DFT results

At the HSE06 level, Cl6CrRbV in #163 shows a unit cell dimension a of 6.318 Å, a cell length c of 14.88 Å, a mass density of 2.589 g/cm3, a mean NN distance of 2.481 Å, a minimum first-shell distance around Cl of 2.361 Å and a first-shell Cl bond distance (max.) of 2.489 Å.
At the r2SCAN level, Br6InTi in #148 (remark: without LO-TO splitting) shows a highest optical phonon frequency at Γ of 220 cm^-1.
At the r2SCAN level, AlAu3NiPd3 in #21 shows a volume of 15.2 Å³/atom.
At the PET-OMat-S (machine-learned potential) level, Au7Cu in #139 shows a volume of 17.2 Å³/atom.
According to r2SCAN, As2Cd2Sr in #164 (+1.6% uniaxial strain along [0001], other dimensions held) has an elastic strain energy of 1.425 meV/atom and a uniaxial stress (tension positive) of 1.347 GPa.
At the MS0 level, GaMgZn in #107 (remark: doubtful: it relaxed to a cell whose proportions differ from the given one's by over 8%) shows a ΔH_f of -0.06 eV/atom.
According to r²SCAN-L, Al4Au2Sc3 in #12 has a calculated electronic band gap of 0.00 eV.
According to HSEsol, STe3Zn4 in #160 has a calculated minimum direct energy gap of 1.301 eV.
At the rev-vdW-DF2 level, SnPt3S4Se4 in P3m1 shows a ΔH_f of -0.43 eV/atom.
According to HSE06+D3(BJ), CH2ClI in #33 (-0.5% biaxial strain in the (001) plane) has a calculated electronic band gap of 4.66 eV.
According to LDA, GePdTi in #62 (-1.5% biaxial strain in the (100) plane, other dimensions held) has a calculated electronic band gap of 0.00 eV.
At the HSE06@PBE level, Al2LaO6Y in #44 (at 9 GPa) shows a calculated electronic band gap of 5.98 eV.
According to HSE06+D3, CS2 in P42/mnm (remark: doubtful) has a hole conductivity effective mass (directional harmonic mean) of 1.114 m_e.
At the OFR2 level, AlCoRh in #69 (remark: doubtful: it includes the strain energy of another functional's geometry) shows a ΔH_f of -0.07 eV/atom.
At the r2SCAN level, BrClIn2O6 in #160 shows a hole conductivity effective mass (directional harmonic mean) of 2.145 m_e, a modulus of rigidity (Hill average) of 7.50 GPa, a Young's modulus (Voigt–Reuss–Hill average) of 19.96 GPa, an elastic constant C11 of 42.35 GPa and an elastic constant C12 of 19.81 GPa.
According to rMS-RPBEl, FePdTi2 in P4/mmm (remark: doubtful: it includes the strain energy of another functional's geometry) has a ΔH_f of -0.41 eV/atom.
At the r2SCAN level, CGe in #156 (on the lattice of SiC) shows an electron effective mass of 0.46 m_e.
According to HSE12s, HgMgSe3TeZn2 in #8 has a calculated minimum direct energy gap of 1.847 eV.
At the RPA@PBEsol level, FeSe in #194 (remark: doubtful: it includes the strain energy of another functional's geometry) shows a ΔH_f of -0.13 eV/atom. When it is measured, the formation enthalpy is -75 kJ/mol (NiAs type, 298 K).
At the rev-vdW-DF2 level, S6SnTa2 in #1 (P1 order) (remark: doubtful: it includes the strain energy of another functional's geometry) shows an energy per atom referenced to the C2/m atomic arrangement of 31.74 meV/atom.
According to RPA@r²SCAN, ScZrN in P-6m2 has a ΔH_f of -1.30 eV/atom.
At the TASK level, AlBN2 in R3m shows an electron effective mass of 0.40 m_e.
At the HSE06 level, Cd2SSn2Te3 in #123 (on the lattice of Pb2Sn2STe3) shows a calculated electronic band gap of 0.00 eV.
At the PET-OMat-S (machine-learned potential) level, As3GaIn3P in #160 (at 4 GPa) shows a volume of 25.7 Å³/atom.
According to optB88-vdW, AgBr6Pd in #12 has a density of electronic states g(E) within roughly 0.2 eV on either side of the Fermi level of 0.450 states/eV per atom.
At the LAK level, C16H10ZnN4O2 in #2 (at 3 GPa) shows a hole conductivity effective mass (directional harmonic mean) of 1.736 m_e.
At the PBEsol level, CsF6GaHg in #149 shows an electron effective mass of 0.73 m_e.
At the HSE06 level, Hf2Ni12Si7 in #147 (remark: doubtful: it includes the strain energy of another functional's geometry) shows a ΔH_f of -0.66 eV/atom.
At the r²SCAN+rVV10 level, LiNbO3-type MgTiO3 in R3c (+2.25% uniaxial strain along [1-100]) (remark: doubtful) shows an electron effective mass of 1.89 m_e.
According to SevenNet-0 (machine-learned potential), MgBeMn4Se6 in P3m1 has a modulus of rigidity (Hill average) of 15.56 GPa, a Young's modulus (Voigt–Reuss–Hill average) of 42.23 GPa, an elastic constant C11 of 68.13 GPa, an elastic constant C12 of 36.53 GPa, an elastic constant C13 of 36.22 GPa and an elastic constant C33 of 91.92 GPa.
At the r²SCAN+D3(BJ) level, MoS2Se2V in #187 shows a unit cell dimension a of 3.242 Å, a cell length c of 12.48 Å, a mass density of 5.394 g/cm3 and a mean NN distance of 2.443 Å.
At the HSE06+D3 level, Hf3PtSe8 in P1 (-3% biaxial strain in the (001) plane) shows a unit cell dimension a of 7.116 Å, a unit cell dimension b of 7.135 Å, a mass density of 7.959 g/cm3, a mean NN distance of 2.566 Å, a minimum first-shell distance around Se of 2.506 Å and a first-shell Se bond distance (max.) of 2.708 Å.